Computed values

In$_3$Ni$_2$RuMg$_3$ (P$\bar{6}$2m) / optB88-vdW / atomic volume 17.6 A^3/atom